Computed values

| Formula | Space group | System | Functional | Remark | Calculated band gap E_g [eV] | experimental value |
|---|---|---|---|---|---|---|
| Hf₂TiVO₈ | Imm2, #44 | - | HSEsol | - | 2.28 | - |
| CaNiAsN | P4/nmm | (100) surface, 3.7 Å film | r²SCAN+rVV10 | doubtful: the gap is so narrow that the bands may be crossed or inverted | 0.11 | - |
| (112̄0) Pt₂Ga₂Al surface | P3̄m1, #164 | thickness t = 12.7 Å | rev-vdW-DF2 | - | 0.00 | - |
| SrZn2Al5 | Immm | (010) surface, 14.6 Å film | r²SCAN+SOC | - | 0.00 | - |
| CrAl₂ | - | (001) surface slab, ~12 Å thick | HSEsol | - | 0.00 | - |
| YGaI | P3̄m1, #164 | - | HSE06+D3(BJ) | - | 0.00 | - |
| (110) YAgSnTe₃ surface | P2₁/m, #11 | thickness t = 7.6 Å | HISS+SOC | - | 1.63 | - |
| InSn | Pmmn, #59 | - | DFT-PBEsol | - | 0.00 | InSn (phase not stated): band gap = 0 eV (a metal, no gap) |
| orthorhombic gersdorffite (NiAsS) | - | (010) face, thickness t = 11.2 Å | HSE12s | - | 0.00 | - |
| (110) VRuRhZn surface | F4̄3m, #216 | thickness t = 4.2 Å | HISS+SOC | - | 0.00 | - |
| FeCoNi3 | I4mm | (110) surface, 3.5 Å film | HISS | - | 0.00 | - |
| Mg4Pd5Au | P4/mmm | - | HSE03 | - | 0.00 | - |
| HfCoPt₂ | I4/mmm, #139 | - | DFT-HSE06 | - | 0.00 | - |
| AuIn₈Bi₂ | - | (100) surface slab, approximately 8 Å thick, indexed in the ordered unit cell, with Ag on the outermost In sites | DFT-HSE06 | - | 0.00 | - |
| (100) TiCu₄ surface | I4/m, #87 | thickness t = 8.7 Å | DFT-r2SCAN | - | 0.00 | - |
| (112̄0) Y₂HfN₃ surface | P3̄m1, #164 | thickness t = 10.0 Å | r²SCAN+SOC | - | 0.00 | - |
| Ag2CuVTe4 | P-42m | - | DFT (LDA) | - | 0.38 | - |
| Fe₄Co₃ | - | (001) surface slab, thickness ≈ 10 Å, indexed as {100} in the underlying cubic cell, Mn substituted for the outermost Fe | PBEsol+DMFT | - | 0.00 | - |
| (110) CsLiSeO₄ surface | F4̄3m, #216 | thickness t = 5.8 Å | DFT-r2SCAN | - | 4.99 | - |
| (101̄0) C14 Laves phase KAg₂ surface | - | thickness t = 14.9 Å | DFT-r2SCAN | - | 0.00 | - |
| BaAg₂GaGe | P4/nmm, #129 | - | HSEsol | - | 0.00 | - |
| (110) Pd₅Ge surface | C2/m, #12 | thickness t = 13.3 Å | DFT-HSE06 | - | 0.00 | - |
| (010) In₂TiF₆ surface | C2/m, #12 | thickness t = 3.8 Å | DFT-HSE06 | - | 3.63 | - |
| W₂Cr | I4/mmm, #139 | - | HSEsol | - | 0.00 | - |
| (110) Ni₃AgAl₄ surface | P4/mmm, #123 | thickness t = 10.2 Å | DFT-r2SCAN | - | 0.00 | - |
| ErSCl | Pmmn, #59 | - | HSE03 | - | 3.39 | - |
| La4SbSe2S | Fmmm | - | N12 | - | 0.00 | - |
| Fe₄Pd₃Pt₂ | Imm2, #44 | - | HISS | - | 0.00 | - |
| ordered MgHf₀.₂₅Zr₀.₂₅Ti₀.₅O₃ | R3, #146 | - | DFT-r2SCAN | - | 3.89 | - |
| (100) TaVO₅ surface | P4/n, #85 | thickness t = 6.8 Å | WC | - | 2.39 | - |
| La2ZnAs4 | P-4m2 | - | r²SCAN-L | - | 0.00 | - |
| (100) Ba₂CuO₃ surface | Immm, #71 | thickness t = 9.4 Å | DFT (LDA) | - | 0.00 | - |